Calculated properties

DFT-PBEsol predicts that rhenium substituting for molybdenum (6-fold site) in monoclinic Mo$_{5}$Ge$_{3}$ [C2/c] (site fraction 1/20) has a DOS near E$_{F}$ (about ±0.4 eV) of 0.712 states/eV per atom.